Within RPBE on r2SCAN geometries, Ga-for-Ta substitution in amorphous Ta39Al14N47 (arithmetic mean over sites) (remark: not checked against measurements; a learned potential made the glass; some hops don't start from their lowest state; sites were chosen for an easy hop of the host's atom) is found to have an Eb(solute–V_Ta), neighbouring pair, positive for attraction of -0.11 eV, a ΔE‡ for the hop into a neighboring Ta vacancy of 0.14 eV and an activation energy of the vacancy hop relative to that of Ta itself (difference in barriers minus vacancy binding) of -1.39 eV.